r2SCAN meta-GGA run on AuCu4(010) surface (Immm, No. 71), 7.1 Å thin film finished: mean density of states in a window of roughly ±0.2 eV centred on EF = 0.297 states/eV per atom
r2SCAN meta-GGA run on Ag6P2TeS7 (Pm) (remark: doubtful) finished: harmonic mean of the directional hole effective masses = 0.868 m_e